[r²SCAN+rVV10] Si0.5Ge0.5(100)-(2×1), with one H on each dimer atom, etch step (*Ge)GeH3 + *Ge-H → *Ge + *Ge + GeH4(g) (GeH4 leaving, with a neighbour's H; once the site has reacted with 2 H2), 1.22 nm² cell (remark: one random arrangement of the alloy): zero-point contribution to the activation barrier = -0.10 eV
[r²SCAN+rVV10] OH-covered a-SiO2 with 4.1 OH sites per nm², reaction O-H* + O-La(OH)2* → (O)2La(OH)* + H2O (condensation; following O-H* + LaCp3 → O-La(C5H5)2* + CpH and then O-La(C5H5)2* + H2O → O-La(C5H5)(OH)* + CpH and then O-La(C5H5)(OH)* + H2O → O-La(OH)2* + CpH; the grafted La is bonded to two O and three OH of the surface), 1.45 nm² supercell (remark: one patch of a glass that a learned potential made; other bonds change too): zero-point correction to the activation barrier (from the start of the path) = -0.08 eV
[r²SCAN+rVV10] ZrF4 (β polymorph), (100) surface, ligand transfer F* + SiCl3(CH3) → Cl* + SiFCl2(CH3), which hands Cl to a top Zr atom (originally bonded to 6 F), 1.54 nm² surface cell: change in zero-point energy from the adsorbed state to the transition state = 0.00 eV, ZPE correction to the transition-state energy (vs. separated reactants) = 0.03 eV, change in zero-point energy on adsorption, before reaction = 0.03 eV, change in zero-point energy from the separated reactants to the separated products = 0.01 eV
[r²SCAN+rVV10] clean Si(001)-2×1, reaction PH2C(CH3)3(g) → PHC(CH3)3* + H* (dissociative adsorption) at facing atoms of two dimer rows (bare Si and bare Si), 2.36 nm² cell: ΔE_ZPE of the intrinsic activation barrier (adsorbed state → TS) = -0.13 eV, ZPE correction to the transition state energy, referenced to the separated reactants = -0.08 eV, zero-point vibrational contribution to ΔE_ads in the pre-reaction state = 0.04 eV
[r²SCAN+rVV10] clean InN(0001) surface with indium adatoms in a (2×2) arrangement, reaction PH3(g) → PH2* + H* (dissociative adsorption; PH2 goes to the In rest atom and H to the In adatom) at an adatom and the nearest rest atom (bare In and bare In), 1.30 nm² surface cell (remark: its electronic state is in doubt; the surface has already gained unpaired spins): ΔE_ZPE of the intrinsic activation barrier (adsorbed state → TS) = -0.15 eV, zero-point vibrational contribution to ΔE_ads in the pre-reaction state = 0.08 eV
[r²SCAN+rVV10] clean (-111)-oriented slab of monoclinic HfO2, etch step *HfF + HF(g) → *HfF-F + H (on 1 O), where F is shared with Hf (HF splitting its H-F bond; once the site has reacted with 1 HF), 1.31 nm² surface cell (remark: the saddle covers only a later part of the step): ΔE_ZPE for the forward barrier, taken from the beginning of the path = 0.00 eV, ZPE correction to the transition-state energy (vs. separated reactants) = 0.11 eV
[r²SCAN+rVV10] β-Si3N4(0001) passivated by 6.0 NH2 and 6.0 NH per nm², etch step (*N)2(*NH)Si(NH2) + HF(g) + H2O(g) → (*N)2SiF(NH2)···*NH2 + H2O(g) (HF adding across the Si-N back bond (to *NH), with H2O as the proton's relay), 1.50 nm² surface cell: change in zero-point energy from the adsorbed state to the transition state = 0.06 eV, ZPE correction to the transition-state energy (vs. separated reactants) = 0.22 eV, zero-point vibrational energy correction to the coadsorption energy of both reactants before reaction = 0.16 eV, change in zero-point energy from the separated reactants to the separated products = 0.14 eV
[r²SCAN+rVV10] biaxially strained GaN(10-10) (+1.5% in plane, otherwise clean), reaction H* + H* → H2(g) (recombinative desorption) at two bonded surface atoms (Ga-H and N-H), 1.35 nm² surface cell: ZPE correction to E_a = -0.15 eV, zero-point energy correction to the reaction energy to the separated products = -0.24 eV